* gaseous AuCl, name: gold monochloride: ωB97X-D3(BJ) zero-point energy 0.023 eV, harmonic wavenumber 372 cm-1
* amorphous Ga-Zn-O (Ga:Zn = 2:1) containing one interstitial O$_2$ molecule, at a site beside a void where it rests at charge 0 as a triplet O2 molecule, with O bonded to Zn at 2.34 Å, Zn at 2.48 Å, and O bonded to Zn at 2.37 Å: r2SCAN meta-GGA (remark: a learned potential made the glass; not checked against measurements, and a related check on crystals missed; one site in one model; includes a lasting rearrangement of the glass) transition level below conduction band (0/-2) 0.86 eV, transition level below conduction band (0/-1) 1.18 eV, transition level below conduction band (-1/-2) 0.54 eV